Calculated properties

stepped silicon (001)-(2×1) surface, rebonded SB edge structure, all other surface sites capped by H, reaction CH3* + H* → CH4(g) (recombinative desorption) at two neighbouring rebonded atoms at a step's foot (Si-CH3 and Si-H), lateral cell area of 4.73 nm² / r2SCAN+rVV10 (remark: a state with two lone dangling bonds may have a lower, spin-polarized form) / zero-point vibrational contribution to the energy of reaction to the separated products 0.00 eV
Nb(110) with its terrace covered by 3.3 Cl per nm², etch step *NbCl3 + *Cl → NbCl4(g) (the Nb is an adatom, and takes Cl from the terrace), A = 1.23 nm² per surface cell / r2SCAN+rVV10 (remark: the open-shell product is less sure) / ΔZPE for the step to the separated products -0.03 eV
(110) face of rutile TiO2 without adsorbates, etch step HCl(g) → Cl (on 1 Ti) + H (on 1 O) (HCl splitting its H-Cl bond, starting over Ti and O), A = 1.15 nm² per surface cell / r2SCAN+rVV10 (remark: sensitive to the slab's thickness) / zero-point energy correction to the reaction energy, from separated reactants to product 0.13 eV
Al2O3 in the amorphous state, reaction Al-O + NH3 → Al-NH2 + H-O of one molecule with one Al-O bond, one bond chosen as representative, 1.77 Å long, coordination 4 O at the attacked Al and 3 Al at the leaving O, angles to the bond at that O 115° and 118° / r2SCAN+rVV10 (remark: a learned potential made the glass; other bonds change too; the attacked bond doesn't fully break) / zero-point contribution to the energy of reaction (referenced to the isolated molecule and pristine glass) 0.11 eV
amorphous HfO2 with 6.7 F per nm², etch step *HfF4 + *O + HF(g) + HF(g) → *HfF4-F + *O-H + HF(g) (HF splitting its H-F bond over HfF4 and O, with a second HF as the proton's relay), at a site where one Hf atom starts bonded to O at 1.96, O at 2.03, O at 2.03, F at 2.16, F at 2.18, F at 2.25, F at 2.43 Å, 1.19 nm² cell / r2SCAN+rVV10 (remark: one patch of a glass that a learned potential made; one site of one small amorphous model; other bonds change too; the product isn't quite the equation's; the surface is metastable, as it has a lower form) / zero-point energy correction to the reaction energy, from separated reactants to separated products 0.11 eV
W(110) with its terrace covered by 0.9 Cl per nm², etch step *W + *Cl → WCl(g) (the W is an adatom, and takes Cl from the terrace), A = 1.13 nm² per surface cell / r2SCAN+rVV10 (remark: the open-shell product is less sure) / ΔZPE for the step to the separated products -0.04 eV
Ru(0001) with its terrace covered by 4.0 Cl per nm², etch step *RuOCl2 + *Cl → RuOCl3(g) (the Ru is an adatom, and takes Cl from the terrace), A = 1.01 nm² per surface cell / r2SCAN+rVV10 (remark: the open-shell product is less sure) / ΔZPE for the step to the separated products -0.04 eV
clean Si(001)-(2×1) apart from the reaction site, reaction Br* + H* → HBr(g) (recombinative desorption) at neighbouring atoms of two dimers in one row (Si-Br and Ge-H), lateral cell area of 2.36 nm² / r2SCAN+rVV10 (remark: a state with two lone dangling bonds may have a lower, spin-polarized form) / zero-point vibrational contribution to the energy of reaction to the separated products -0.08 eV